Calculated properties

Formula	Symmetry	Case	Functional	Remark	Result
amorphous TiSi with one Ti atom replaced by Ga	-	mean of the per-site values	DFT-r2SCAN	not checked against measurements; a learned potential made the glass	substitutional energy with respect to bulk gallium and bulk titanium 1.38 eV
GeH(GeH3)(OH)-GeH3 as a germanium cluster model, Ge-Ge bond oxidized by H2O2(aq) with NH3(aq)	-	3 additional explicit water molecules, 1 M preassociated etchant, single-step oxidation	ωB97M-V/SMD//B3LYP-D4	this method missed its lab check	Gibbs energy change ΔG for forming the prereaction complex from the separated reactants at 25 °C 19.4 kJ/mol; activation Gibbs energy ΔG‡ with respect to separated reactants, 2 Ge–O bonds forming as Ge–Ge and O–O bonds break, with H transfer, 25 °C 113.6 kJ/mol; Gibbs free energy of the product complex relative to the separated reactants at 25 °C -347.7 kJ/mol
gaseous AsH(NMe2)	-	name: (dimethylamido)hydridoarsenic	binary-encounter-Bethe (BEB) theory on G0W0 levels//ωB97X-D3(BJ)	not checked against measurements	rate coefficient for ionization by electron impact (Maxwell–Boltzmann distribution, k_BT_e = 2 eV) 8.1e-16 m³/s; rate coefficient for ionization by electron impact (Maxwell–Boltzmann distribution, k_BT_e = 3 eV) 4.6e-15 m³/s; rate coefficient for ionization by electron impact (Maxwell–Boltzmann distribution, k_BT_e = 5 eV) 2.3e-14 m³/s; rate coefficient for ionization by electron impact (Maxwell–Boltzmann distribution, k_BT_e = 10 eV) 1e-13 m³/s
non-crystalline In-Zn oxide of metal composition In:Zn = 1:3	-	O atom (bonded to 1 In and 3 Zn at 1.98 to 2.06 Å), undefected host, quenched structure no. 7	HSE06 on r2SCAN geometries	such values missed their lab check; a learned potential made the glass; the sign means little, as η is near 1	nuclear quadrupole coupling constant C_Q of ¹⁷O 1.44 MHz
bare h-La2O3(0001)	-	N atom (bonded to 2 C and Si, and to La of the surface) of intact adsorbed SiMe3(NMe2), surface coverage 0.83 nm⁻²	HSE06 ΔSCF on r2SCAN+rVV10 geometries	not checked against measurements; a little less sure, as it converged slowly	N 1s core-electron binding energy (CEBE) relative to that of N with 2 C and one Si as bonded neighbours in the free Me3SiNMe2 molecule -0.13 eV
clean (110) surface of RuAl	-	Ru atom (bonded to 7 C, and to 2 Al and Ru of the surface) of intact adsorbed (2,4-dimethylpentadienyl)(ethylcyclopentadienyl)ruthenium, surface coverage 1.00 nm⁻²	PBEsol ΔSCF on r2SCAN+rVV10 geometries	its lab check passed, but had no case like this; partly dissociated, with a bond stretched by over 18%; less sure for a transition metal in a compound	Ru 3d5/2 core-level shift with respect to the substrate line 1.13 eV
surface Ni(PF3)4 splitting into Ni(PF3)3 and PF3, all adsorbed, on Ni/Si-terminated NiSi(111) precovered with 2.6 N(CH3)2 per nm²	-	surface cell area 1.54 nm²	r2SCAN+rVV10//rev-vdW-DF2	the same calculation in rev-vdW-DF2 missed its lab check on clean surfaces' barriers; no saddle was found on the path	activation energy along the proposed path, from the adsorbed reactant 1.33 eV; barrier along the proposed path, relative to the gas-phase reactant 0.75 eV
N dangling bond back-bonded to two Si with H added, near the interface of Si3N4 with the polar faces of GaN	-	4.6 Å deep in a-Si3N4 on N-face GaN (000-1), interface 2	DFT-r2SCAN	one site in one model; a lower structure may be missing; not checked against measurements	binding energy of H referenced to interstitial H (1.8 Å into the amorphous Si3N4), Fermi energy at mid-gap of GaN, positive = bound 0.24 eV; H dissociation energy to an interstitial site 1.8 Å into a-Si3N4, E_F at the GaN CBM (positive if bound) 0.24 eV
monoclinic ZrO2	P21/c	N on O's site, on the O site with 3 Zr neighbours at a mean 2.09 Å, net spin 1 μB at charge +2 and 0 μB at charge +1, in a metastable form at charge +1	DFT-HSE06	it has rearranged away from the named sites; one charge is never the lowest (negative U); the host also self-traps holes; such energies were too low in their lab check	vertical emission energy for radiative capture of a hole by the defect in charge state +1 0.45 eV; vertical photoionization energy for hole emission from charge state +2 3.47 eV
oxo-transfer reaction RhH(PF3)3 + N2O → RhH(O)(PF3)3 + N2 in the gas phase	-	-	ωB97M-V//ωB97X-D3(BJ)	-	Eckart κ(T) at T = 100 °C for the highest TS of the reaction on the singlet surface 1.4; Eckart κ(T) at T = 200 °C for the highest TS of the reaction on the singlet surface 1.3; Eckart κ(T) at T = 300 °C for the highest TS of the reaction on the singlet surface 1.2; Eckart κ(T) at T = 400 °C for the highest TS of the reaction on the singlet surface 1.1
1T-MgBr2 bilayer in the AA (AbC AbC) configuration	-	site order: bottom to top, uppercase = anion	r2SCAN+rVV10	not checked against measurements	VB edge position at Γ relative to E_vac on the upper side -7.723 eV; VBM weight on layer 1 from the bottom 50 %; VBM weight on layer 2 from the bottom 50 %; CBM energy at the Γ point referenced to the top-surface vacuum level -2.203 eV; layer 1 contribution to the CBM (layers counted from the bottom) 50 %; layer 2 contribution to the CBM (layers counted from the bottom) 50 %
gas-phase silylation Hf(N(CH3)2)3Cp + Si2H6 → Hf(N(CH3)2)2(SiH3)Cp + SiH3N(CH3)2	-	-	ωB97M-V//ωB97X-D3(BJ)	-	ratio of the Eckart tunneling-corrected to the uncorrected rate constant for the highest TS at 100 °C 1; ratio of the Eckart tunneling-corrected to the uncorrected rate constant for the highest TS at 200 °C 1; ratio of the Eckart tunneling-corrected to the uncorrected rate constant for the highest TS at 300 °C 1; ratio of the Eckart tunneling-corrected to the uncorrected rate constant for the highest TS at 400 °C 1
anatase O2Ti	-	nitrogen incorporated on the oxygen sublattice, total magnetic moment 1 μB for q = +6 and 0 μB for q = +5, metastable configuration at q = +5	DFT-HSE06	it has rearranged away from the named sites; one charge is never the lowest (negative U); an unsure charge correction	E(6+/5+) - E_VBM 1.74 eV; E_CBM - E(6+/5+) 1.93 eV
CHOH on Mo(110) with 2.9 preadsorbed (CH3)3CN per nm²	-	surface cell area 1.75 nm²	rev-vdW-DF2	this method missed its lab check on clean surfaces; an adsorbed state may be short-lived; the clean surface's cell may differ in width	ΔE_ads relative to the clean surface (positive = weaker adsorption) 0.21 eV
interstitial C near the interface of SiO2 on the polar faces of 4H-SiC (model 3)	-	4.9 Å into the amorphous SiO2 from interface 1, the Si face, (0001), of 4H-SiC against SiO2, bonded to 1 O + 1 Si at charge +2, bonded to 1 O + 2 Si at charge -1	DFT-HSE06	one site in one model; a metastable level; includes a wider rearrangement of the stack; the defect moves or rebonds away from this site; not converged with the cell's size; its depth differs with its charge; this method missed its lab check	position of the +2/+1 charge transition level relative to the valence-band maximum of 4H-SiC 0.58 eV; E_C − E(+2/+1) for 4H-SiC 2.55 eV; trap energy E_T − E_V for the +2/+1 transition, with respect to the a-SiO2 valence band 3.24 eV; trap level (+2/+1) below E_C of a-SiO2 4.23 eV
α-cristobalite SiO2(101) with 4.9 single silanols per nm²	-	band of the O-H stretch of hydrogen-bonded OH bonded to Si (the lower in wavenumber of 2 such; one mode per cell) at the reacting site after the step O-MoCl4* + H2O → O-MoCl3(OH)* + HCl (earlier: MoCl5 binds at O-H and loses Cl as HCl), 1.6 nm² cell	r2SCAN+rVV10	not checked against measurements; the product may have lower forms	out-of-plane IR intensity per cell 84 km/mol
fluorinated (-111) surface of monoclinic HfO2 with 18.3 F atoms per nm²	-	surface Hf atom (bonded to 4 F and 4 O; 2.2 Å below the adsorbate-free surface's top heavy atom) beside intact adsorbed SiH3(NiPr2), surface coverage 0.76 nm⁻²	PBEsol ΔSCF on r2SCAN+rVV10 geometries	its lab check passed, but had no case like this; the surface is metastable, as it has a lower form; its calibration, in a metal, may not carry over; a bond of the surface opens; less sure, as electrons probably drifted into a level that the hole pulls down; less sure for a transition metal in a compound	Hf 4f7/2 BE (vs. E_vac of the adsorbate-free surface, one-point calibration to experiment) 24.35 eV
the aqueous cleavage of the Ga-N bond of GaF2(H2O)-NHGa(OH)2(H2O) (a cluster model of GaN) by HF2⁻	-	3 further explicit waters, etchant at 1 mol/L, a path on which the metal first binds the new group	ωB97M-V/SMD//B3LYP-D4	this method missed its lab check; includes the metal's uptake of water; the metal may hold too few waters; forms with a further bridge, which can be much lower, were left out	Gibbs energy change ΔG for forming the prereaction complex from the separated reactants at 25 °C -6.3 kJ/mol; ΔG‡(TS1) vs. separated reactants (Ga–F formation, 25 °C) 16.2 kJ/mol; ΔG for forming the first intermediate, with the bond unbroken and a new non-water ligand on the metal, from the separate reactants at 25 °C -26.5 kJ/mol; G(TS2) − ΣG(isolated reactants) for the Ga–F bond-forming step at 25 °C 2.9 kJ/mol; relative Gibbs energy ΔG of INT2 (bond uncleaved, incoming non-water group bound to the metal, 25 °C, separated reactants as zero) -37.5 kJ/mol; Gibbs free energy of the product complex relative to the separated reactants at 25 °C -42.2 kJ/mol
bixbyite In2O3	Ia-3	C on O's site, net spin 1 μB at charge +3 and 0 μB at charge +2	r2SCAN + one-dimensional multiphonon theory with HSE06 coupling	it has rearranged away from the named sites; a lower state was found; one charge is never the lowest (negative U); from an extrapolated curve; near or past the s-wave limit, so it only shows fast capture; such values missed their lab check badly, and real capture can be far faster	direct multiphonon-emission cross section for conduction-band electron capture at room temperature, q = +3 1.1e-11 cm²
GaN(0001) surface with Cl at three-quarter coverage with respect to the top Ga layer	-	one impact of a neutral 25 eV Xe atom, normal-incidence trajectory, lateral offset 1.42 Å from Cl (1.8 Å above top) and 0.16 Å from Ga (0.1 Å below top), T = 0 K	PBEsol on r2SCAN geometries	not checked against measurements; one trajectory, not a mean; too near zero to tell its sign	E(relaxed slab) + E(departed species at rest) − E(initial slab) − E(free projectile) 0.02 eV
the product complex of the gas-phase ligand exchange GaH2F + AlH3 → GaH3 + AlH2F	-	singlet	ωB97X-D3(BJ)	-	Ga–F separation for the bond that undergoes scission in the reaction 3.60 Å; Mayer bond order for the gallium–fluorine bond that undergoes cleavage in the reaction 0.00; Al–H separation for the bond that undergoes scission in the reaction 3.47 Å; Mayer bond order for the aluminum–hydrogen bond that undergoes cleavage in the reaction 0.00; separation of the gallium and hydrogen atoms between which the reaction forms a bond 1.55 Å; MBO of the Ga–H bond that forms in the reaction 0.96
4H-SiC	P63mc	Mg on Si's site next to interstitial C, on the quasi-cubic site of Si, net spin 1 μB at charge +1 and 0 μB at charge 0, in a metastable form at charge +1	HISS	such barriers missed their lab check, and real ones can be far lower	Marcus activation energy for hole capture by the defect in charge state 0 0.00 eV
the gas-phase abstraction Ir(Me-amd)(CO)2 + OH → Ir(CH3NC(CH3)NCH2)(CO)2 + H2O	-	Me-amd: N,N'-dimethylacetamidinate	ωB97X-D3(BJ)	-	length of the reacting C–H bond in the first reactant 1.10 Å; C–H Mayer bond order in the first reactant (reacting bond) 0.95; Hirshfeld charge of Ir in the first reactant 0.06 e; Hirshfeld (stockholder) charge on the carbon atom at the site of reaction in the first reactant -0.07 e
NSc(211) slab	Fm-3m	15.6 Å slab model cleaved along a stepped path, 6.36 Å by 7.79 Å cell, Sc atom 1.30 Å deeper than the atom nearest the vacuum	DFT-r2SCAN	may depend on the slab's thickness	Bader effective charge Q 1.90 e; minimum Sc-N distance 2.073 Å